Computed values

r2SCAN meta-GGA predicts that a N_i center in zinc-blende CdS has a distance from the N atom to its nearest neighbour, S (charge 0) of 1.66 Å.